Calculated properties

breaking of the Sn-O bond by aqueous F⁻ in tin silicate modeled as the cluster Sn(OH)3-OSi(OH)3, 3 added explicit waters, c(etchant) = 1 mol/L, via initial addition of the new group to the metal by ωB97M-V/C-PCM//B3LYP-D4 (remark: this method missed its lab check; the metal has fewer neighbors than in many solids, so may react far more easily than its film; the metal may hold too few waters; ωB97M-V's barriers on metals are below measured ones; forms with a further bridge, which can be much lower, were left out) -> free energy of activation ΔG_act (25 °C, max. rise from reactants or any prior minimum) 41.4 kJ mol⁻¹, log10 of the Eyring rate constant per bond (s⁻¹) at 25 °C and 1 M etchant 5.5
N in fcc Rh: grain-boundary diffusion, Σ9 (221)[1-10] symmetric tilt by RPBE (remark: the same calculation in r2SCAN missed its lab check) -> energy of substitutional N relative to the lowest-energy N configuration there 1.02 eV, excess energy of N on an interstitial site over the most favorable N configuration there 0.00 eV
β-Si3N4(10-10) (4.5 NH2/nm², 4.5 NH/nm²), Zr atom (bonded to 4 Cl, and to 2 N of the surface) of intact adsorbed ZrCl4, areal coverage of 0.76 per square nanometer by r2SCAN on r2SCAN+rVV10 geometries -> ground-state Bader charge of Zr 2.42 e, net Bader charge of the core-ionized zirconium atom, core-hole charge included 2.32 e, number of electrons gained by the adsorbate on core-hole formation from Bader analysis, which overestimates the charge transfer 0.36
O vacancy with added H and F near the interface of monoclinic HfO2(001) on amorphous SiO2, at a depth of 0.2 Å in monoclinic HfO2 from interface 1 by HSE06 (remark: one site in one model) -> net spin magnetic moment in charge state +2 0.00 μB
reactant complex of the gas-phase abstraction Rh(EtCp)(CO)2 + Br → Rh(cyclo[C(CHCH3)CHCHCHCH])(CO)2 + HBr, S = 1/2 by ωB97X-D3(BJ) -> relative entropy at 298 K and 1 bar (vs. separated reactants) -121.3 J/(mol K), internuclear distance R(Rh–Br) of the additional bond between the two reactant fragments 2.72 Å, Mayer bond order (MBO) of the additional Rh–Br bond linking the reactants 0.69, Hirshfeld group charge Q of the atoms originating from the first reactant 0.42 e, total spin population on the atoms of the first reactant 0.71
Os [P63/mmc], Be on Os's site by RPBE on r2SCAN geometries (remark: not checked against measurements) -> Be defect formation energy (reference: elemental bulk Be) 0.90 eV
ZB GaN containing 4.17% iron (cation basis), zero stress, one Ga46Fe2N48 special quasirandom structure (SQS) by HSE06 on r2SCAN+rVV10 geometries (remark: this method missed its lab check) -> calculated bandgap energy (counting any defect levels) 2.9 eV
Ga-Zn-O in the amorphous phase (Ga:Zn at. ratio 2:1), O atom (bonded to 2 Ga and 1 Zn; 3.82 Å from the defect) at an O vacancy holding one H (charge -1; as H on metal; the missing O was bonded to 3 Ga; nearest metals Ga at 1.7 Å, Ga at 1.8 Å, Ga at 2.2 Å, Zn at 2.9 Å and Ga at 3.1 Å) by r²SCAN (remark: not checked against measurements; a learned potential made the glass; metals trap two of the electrons; without the cell's charged background, about 0.2 eV higher per unit of positive charge; with the core hole its sign may differ) -> initial-state O 1s binding energy relative to the average for oxygen in the defect-free film -0.10 eV, O 1s binding energy shift in the initial-state approximation, relative to the same atom without the defect -0.06 eV